Simulation summary

Within PBEsol+DMFT, Hf2Nb2N3 (I4/mmm) is found to have a largest lasting moment of a d shell in the paramagnet of 0.083 μB, a largest instantaneous moment of a d shell of 1.658 μB and a mass enhancement of the quasiparticles of 1.072.
Li3MoO3F3 (R3) (at 4.5 GPa) was studied in PBEsol+DMFT, where its largest lasting moment of a d shell in the paramagnet equals 0.007 μB and its largest instantaneous moment of a d shell equals 1.538 μB.
Within PBEsol+DMFT, Co2LuLaSi2 (Imma) is found to have a largest lasting moment of a d shell in the paramagnet of 0.126 μB, a largest instantaneous moment of a d shell of 1.384 μB and a mass enhancement of the quasiparticles of 1.157.
Pt4CrV (Pmmm) was studied in PBEsol+DMFT, where its largest lasting moment of a d shell in the paramagnet equals 2.589 μB and its largest instantaneous moment of a d shell equals 3.147 μB.
Rh5Ru (P2/m) was studied in PBEsol+DMFT, where its largest lasting moment of a d shell in the paramagnet equals 0.205 μB, its largest instantaneous moment of a d shell equals 1.643 μB and its mass enhancement of the quasiparticles equals 1.223.
PdNiCo4Y6 (I4/mmm) (ε_[100] = -2.4%, uniaxial) was studied in PBEsol+DMFT, where its largest lasting moment of a d shell in the paramagnet equals 0.518 μB, its largest instantaneous moment of a d shell equals 1.512 μB and its mass enhancement of the quasiparticles equals 1.910.
Within PBEsol+DMFT, Heusler FeCo2Ge (Fm-3m) (+2.4% uniaxial strain along [110], other dimensions held) is found to have a largest lasting moment of a d shell in the paramagnet of 2.589 μB and a largest instantaneous moment of a d shell of 2.773 μB.
Ti5ZrO2 (Imm2) was studied in PBEsol+DMFT, where its largest lasting moment of a d shell in the paramagnet equals 0.102 μB, its largest instantaneous moment of a d shell equals 1.611 μB and its mass enhancement of the quasiparticles equals 1.198.
MoTa2Si2 (P4/mbm) was studied in PBEsol+DMFT, where its largest lasting moment of a d shell in the paramagnet equals 0.153 μB, its largest instantaneous moment of a d shell equals 1.737 μB and its mass enhancement of the quasiparticles equals 1.066.
Within PBEsol+DMFT, WC-type VN (P-6m2) is found to have a largest lasting moment of a d shell in the paramagnet of 0.057 μB, a largest instantaneous moment of a d shell of 1.665 μB and a mass enhancement of the quasiparticles of 1.236.
Al2GaFe3 (P4/mmm) (-3.6% equibiaxial strain in (001)) was studied in PBEsol+DMFT, where its largest lasting moment of a d shell in the paramagnet equals 0.675 μB, its largest instantaneous moment of a d shell equals 1.769 μB and its mass enhancement of the quasiparticles equals 1.822.
Within PBEsol+DMFT, Sn2AuNi (P-3m1) is found to have a largest lasting moment of a d shell in the paramagnet of 0.068 μB, a largest instantaneous moment of a d shell of 0.954 μB and a mass enhancement of the quasiparticles of 1.133.
Ni3Mg2As (R-3m) was studied in PBEsol+DMFT, where its largest lasting moment of a d shell in the paramagnet equals 0.048 μB, its largest instantaneous moment of a d shell equals 0.936 μB and its mass enhancement of the quasiparticles equals 1.229.
Within PBEsol+DMFT, Ni3Pd3Ge2Si (P-62m) is found to have a largest lasting moment of a d shell in the paramagnet of 0.000 μB, a largest instantaneous moment of a d shell of 0.960 μB and a mass enhancement of the quasiparticles of 1.137.
ScIr2NiB (P4/mmm) was studied in PBEsol+DMFT, where its largest lasting moment of a d shell in the paramagnet equals 0.078 μB, its largest instantaneous moment of a d shell equals 1.004 μB and its mass enhancement of the quasiparticles equals 1.219.
Within PBEsol+DMFT, RhAuS2 (R-3m) is found to have a largest lasting moment of a d shell in the paramagnet of 0.043 μB and a largest instantaneous moment of a d shell of 1.163 μB.
CuTa5 (P2/m) was studied in PBEsol+DMFT, where its largest lasting moment of a d shell in the paramagnet equals 0.000 μB, its largest instantaneous moment of a d shell equals 0.492 μB and its mass enhancement of the quasiparticles equals 1.001.
Within PBEsol+DMFT, CuSr2LiO4 (P4/mmm) is found to have a largest lasting moment of a d shell in the paramagnet of 0.017 μB and a largest instantaneous moment of a d shell of 0.805 μB.
Within PBEsol+DMFT, Nb2S (P4/nmm) (ε_[110] = +3%, uniaxial) is found to have a largest lasting moment of a d shell in the paramagnet of 0.104 μB, a largest instantaneous moment of a d shell of 1.712 μB and a mass enhancement of the quasiparticles of 1.116.
RhPtGe (F-43m) was studied in PBEsol+DMFT, where its largest lasting moment of a d shell in the paramagnet equals 0.036 μB, its largest instantaneous moment of a d shell equals 1.175 μB and its mass enhancement of the quasiparticles equals 1.076.
orthorhombic CuGeO3 (Pmma) was studied in PBEsol+DMFT (remark: not the ground state), where its largest lasting moment of a d shell in the paramagnet equals 0.861 μB and its largest instantaneous moment of a d shell equals 0.940 μB.
Within PBEsol+DMFT, Ni5Co2Fe (P2/m) is found to have a largest lasting moment of a d shell in the paramagnet of 2.367 μB and a largest instantaneous moment of a d shell of 2.667 μB.
Ni2PtPdGe2 (P4mm) was studied in PBEsol+DMFT, where its largest lasting moment of a d shell in the paramagnet equals 0.022 μB, its largest instantaneous moment of a d shell equals 0.965 μB and its mass enhancement of the quasiparticles equals 1.120.
W3MoCo2 (Fmm2) was studied in PBEsol+DMFT, where its largest lasting moment of a d shell in the paramagnet equals 0.115 μB and its largest instantaneous moment of a d shell equals 1.764 μB.
Ga2NbZrSb2 (P4mm) was studied in PBEsol+DMFT, where its largest lasting moment of a d shell in the paramagnet equals 0.142 μB, its largest instantaneous moment of a d shell equals 1.756 μB and its mass enhancement of the quasiparticles equals 1.048.
RhMn3 (Pm-3m) was studied in PBEsol+DMFT, where its largest lasting moment of a d shell in the paramagnet equals 1.089 μB, its largest instantaneous moment of a d shell equals 2.344 μB and its mass enhancement of the quasiparticles equals 2.424.
Within PBEsol+DMFT, hexagonal Mn3Ge is found to have a largest lasting moment of a d shell in the paramagnet of 3.088 μB and a largest instantaneous moment of a d shell of 3.371 μB.
GaMoHf (I4mm) was studied in PBEsol+DMFT, where its largest lasting moment of a d shell in the paramagnet equals 0.234 μB, its largest instantaneous moment of a d shell equals 1.770 μB and its mass enhancement of the quasiparticles equals 1.120.
Within PBEsol+DMFT, CoTa5 (Cmmm) is found to have a largest lasting moment of a d shell in the paramagnet of 0.516 μB, a largest instantaneous moment of a d shell of 1.551 μB and a mass enhancement of the quasiparticles of 1.437.
Within PBEsol+DMFT, AlNiCoTi (Pmmm) is found to have a largest lasting moment of a d shell in the paramagnet of 0.205 μB, a largest instantaneous moment of a d shell of 1.612 μB and a mass enhancement of the quasiparticles of 1.318.
PbMnRb2S4 (I-42m) was studied in PBEsol+DMFT (remark: not the ground state), where its largest lasting moment of a d shell in the paramagnet equals 4.774 μB and its largest instantaneous moment of a d shell equals 4.798 μB.
Within PBEsol+DMFT, Al5Rh (P4/mmm) is found to have a largest lasting moment of a d shell in the paramagnet of 0.053 μB, a largest instantaneous moment of a d shell of 1.097 μB and a mass enhancement of the quasiparticles of 1.017.